First-principles data

DFT-PBEsol predicts that a kink in a step parallel to the [011] direction on the (100) facet of elemental rhodium [Fm3̄m] (using the kinked (29 5̄ 3) surface without reconstruction, kink separation 10.7 Å, terraces of width 9.7 Å) has a decrease in kink formation energy upon structural relaxation of 56 meV and an excess broken bonds per kink over a straight step (bond length ≤ 3.20 Å) of 1.

transition-state theory on r2SCAN+rVV10 predicts that the reaction O-H* + O-SiH(NMe2)2* → (O)2SiH(NMe2)* + HNMe2 (later ligand exchange; following O-H* + SiH(NMe2)3 → O-SiH(NMe2)2* + HNMe2; the grafted Si is bonded to one O of the surface) on OH-functionalized Si(100)-(2×1) with one OH/H pair on each dimer, identically oriented throughout the row (in-plane supercell area of 1.18 nm²) (remark: this method missed its lab check on barriers; may be largely strain) has a log_10 of the elementary rate constant k in s⁻¹ for passage over the barrier at T = 100 °C of -0.2, a log_10 of the elementary rate constant k in s⁻¹ for passage over the barrier at T = 200 °C of 2.6, a log_10 of the elementary rate constant k in s⁻¹ for passage over the barrier at T = 300 °C of 4.5 and a log_10 of the elementary rate constant k in s⁻¹ for passage over the barrier at T = 400 °C of 5.7.

DFT (r2SCAN) gives Si-site W at the 90° C-core Shockley partial in carborundum [F4̄3m] (Burgers vector 1/6⟨112⟩, line along ⟨110⟩, glide plane (111), core structure: glide set, with the double-period reconstruction, one defect per 12.3 Å of line) a d_min(W–X) in bulk, X = any neighboring atom, charge state +1 of 1.99 Å, a q_Löwdin(W), bulk, defect charge +1 of 1.16 e and a Hirshfeld moment on the W atom in the bulk crystal (q = +1) of 0.67 Bohr magnetons.

r2SCAN+rVV10 predicts that Ge-doped rocksalt ZnO with Ge on 4.17% of cation sites and charge-compensating cation vacancies on 4.17% (zero stress, one Zn₄₄Ge₂O₄₈ special quasirandom structure (SQS)) has an effective coordination number of Zn of 5.8, a mean bond distance of Zn to its bonded neighbours of 2.119 Å, an effective coordination number of Ge of 5.9, a mean bond distance of Ge to its bonded neighbours of 1.915 Å, an effective coordination number of O of 5.6 and a mean bond distance of O to its bonded neighbours of 2.105 Å.

r2SCAN with HSE06 band edges predicts that platinum on the zinc site in ordered ZnSe₀.₂₅S₀.₇₅ [P4̄3m] (ordered compound, μ_i set to the pure elements) (remark: not checked against measurements) has a ΔH_f (E_F = E_VBM + E_g/2) of 3.09 eV and an equilibrium charge state for a mid-gap Fermi level of 0.00 e.

DFT (r2SCAN) gives the 13 O atoms (those within 4 Å of the defect) at an O vacancy holding one H (charge -1; as H on metal; the missing O was bonded to 1 In and 3 Zn; nearest metals Zn at 1.6 Å, Zn at 1.9 Å, In at 2.1 Å, Zn at 2.5 Å and Zn at 3.1 Å) in amorphous indium zinc oxide with an atomic In:Zn ratio of 1:5 (remark: not checked against measurements; a learned potential made the glass; it may ionize in a larger cell; metals trap two of the electrons, and in HSE06 such forms are almost never as stable as charge +1; without the cell's charged background, about 0.2 eV higher per unit of positive charge) a mean initial-state O 1s core-level shift (CLS) in binding energy vs. the same atoms without the defect of -0.18 eV.

HSE06 on r2SCAN geometries gives a Ga atom (with a share of the trapped electrons; neighbours O at 1.85, 1.95, 1.95 and 2.12 Å; nearest metal In at 2.74 Å; 1.94 Å from the defect) at an O vacancy with one H 2.4 Å away (charge -1; as H on metal; the missing O was bonded to 2 In, 1 Ga and 1 Zn; the metals nearest to the vacant site are In at 1.7 Å, Ga at 1.9 Å, Zn at 2.3 Å, In at 2.6 Å and Zn at 3.4 Å) in a-In–Ga–Zn–O with cation ratio In:Ga:Zn = 1:3:6 (remark: such values missed their lab check; a learned potential made the glass; it may ionize in a larger cell; metals trap two of the electrons, and in HSE06 such forms are almost never as stable as charge +1) a ⁷¹Ga NMR quadrupolar coupling parameter C_Q of -12.1 MHz and an asymmetry η_Q of the quadrupole coupling tensor of 0.46.

harmonic transition-state theory on RPBE//rev-vdW-DF2 predicts that the reaction Mo((CH3)3CN)2Cl* + Al(CH3)3Cl* → Mo((CH3)3CN)2(CH3)Cl* + Al(CH3)2Cl* on Mo(110) (remark: a pose with a barely broken bond is lower; the path may rise further; a lower minimum lies just before the saddle; only an estimate, as no saddle converged; further bonds break past the saddle) has a log10 of the forward rate constant in s⁻¹ at 200 °C, per site at unit coverages of -0.5, a log10 of the forward rate constant in s⁻¹ at 300 °C, per site at unit coverages of 1.4 and a log10 of the forward rate constant in s⁻¹ at 400 °C, per site at unit coverages of 2.7.

ωB97M(2) with measured sublimation enthalpies gives the reaction of WCl₅(g) with 5 Zn(C₂H₅)₂(g) to give W(s), 5 Zn(C₂H₅)Cl(g), 5 C₂H₄(g) and 5/2 H₂(g) (remark: the same calculation in ωB97M-V missed its lab check) a ΔH_rxn(298 K) of -0.87 eV.

r2SCAN+rVV10 gives polar orthorhombic (Pca21) Hf0.5Zr0.5O2 with Be on 3.12% of the cation sites and compensating vacancies on 1.56% of the O sites ((111) film at -2% biaxial strain, one quasi-random Zr16Hf15BeO63 cell, lowest unconstrained path found for polarization reversal in 32 formula units) (remark: not checked against measurements) a switching barrier E_b of 22.7 meV per formula unit.

HSE06 on r2SCAN geometries predicts that the Ga primary knock-on atom (PKA) in gallium(III) antimonide [F4̄3m] (144-atom simulation box at 0 K, individual trajectory at recoil energy 11.9 eV, 4 bonded Sb neighbours, impulse along [1 1 0.17] at 28° to the direction towards one of them, Ga atom 4.3 Å forward along the recoil axis and 0.5 Å off it) (remark: not checked against measurements) has a maximum potential energy along the trajectory relative to the perfect crystal of 10.32 eV.

r2SCAN+rVV10 gives the removal of one surface atom as CF(g) on diamond(111), with one H on each top C atom, after replacing 1.1 H per nm² by F (surface area of 0.88 nm² per cell) (remark: not checked against measurements; an upper bound) an energy of removal at the most favourable site found, using surface ligands where any are needed of 9.94 eV.